At the r2SCAN level, an In atom (bonded to 6 O; 3.09 Å from the defect) at interstitial H (charge +1; as a hydroxyl; nearest metals Zn at 2.3 Å, Zn at 2.4 Å, In at 2.6 Å, Zn at 2.7 Å and Ga at 2.9 Å) in low-density amorphous InGaZnO4 (4.75 g/cm³) (remark: such values missed their lab check, which had only other elements; a learned potential made the glass) shows a ¹¹⁵In quadrupolar coupling constant C_Q of 139 MHz and an EFG asymmetry parameter η of 0.68.